DFT results

crystal, space group, theory, theoretical lowest direct bandgap [eV], theoretical SOC-corrected band gap [eV]
La2O2(O2), C2/m, HSE06, 5.43, 5.29